With CCSD(T)-corrected RPA+rSE//r²SCAN+rVV10, we obtain for SiMe3(NMe2) adsorbed on α-cristobalite SiO2(101) with 2.4 OSiMe3 and 2.4 OH per nm² (0.61 intact molecules per nm²) (remark: not checked against measurements; one of several forms of this termination) an adsorption energy, negative when adsorption is favourable of -0.50 eV.